- YInN2 in P4/mmm, (110) surface, 7.2 Å film: DFT-PBE workfunction 3.73 eV
- ferroelectric lithium tantalate: DFT (LDA) εs 38.1 [measured: static permittivity 44 (single crystal, SAW substrate)]